{"compound": "RuFeCoGa", "space_group": "F-43m", "system": "Zn substituting for Co, 25% Zn", "method": "GGA-PBEsol", "density of states within about 0.4 eV of the Fermi level [states/eV per atom]": 0.583, "spin polarisation near the Fermi level [%]": -13.86, "net spin moment of the cell [μB]": 16.78, "largest spin moment on one atom [μB]": 2.781}
{"compound": "Hf3Zr3Nb2N8", "space_group": "C2/m", "system": "neutral Nb vacancy, 48-atom cell", "method": "GGA-PBEsol", "remark": "doubtful: it relaxed to a cell whose proportions differ from the given one's by over 8%", "density of states within about 0.4 eV of the Fermi level [states/eV per atom]": 0.290}
{"compound": "tetragonal Ni2 Rh1 Zn3", "space_group": "P4/mmm", "system": "Co-on-Ni substitution, on 1 of 8 sublattice sites", "method": "GGA-PBEsol", "density of states within about 0.4 eV of the Fermi level [states/eV per atom]": 0.479}
{"compound": "ZrTiTe4", "space_group": "P2/m", "method": "v2-sregTM", "density of states within about 0.4 eV of the Fermi level [states/eV per atom]": 0.426}